Computed values

gas-phase dissociative ionization e⁻ + Ru(CO)4(thf) → Ru(CO)4 + THF⁺ + 2 e⁻, thf: tetrahydrofuran
functional: B2GP-PLYP-D3(BJ)//ωB97X-D3(BJ)
remark: not checked against measurements
thermodynamic threshold energy at 0 K: 10.03 eV

gas-phase ion-pair formation e⁻ + SeH(tBu) → Se(tBu)⁺ + H⁻ + e⁻
functional: CCSD(T)//ωB97X-D3(BJ)
remark: not checked against measurements
thermodynamic threshold energy at 0 K: 10.94 eV

dissociative electron ionisation of an isolated CFI3 molecule into CI3⁺, atomic fluorine and 2 outgoing electrons
functional: B2GP-PLYP-D3(BJ)//ωB97X-D3(BJ)
remark: this method's mean absolute error is over its lab check's limit
thermodynamic threshold energy at 0 K: 11.47 eV

H⁻ production by DEA to gas-phase CH2BrI with CHBrI as the neutral fragment
functional: PBE0-D3(BJ)//ωB97X-D3(BJ)
remark: not checked against measurements
thermodynamic threshold energy at 0 K: 3.36 eV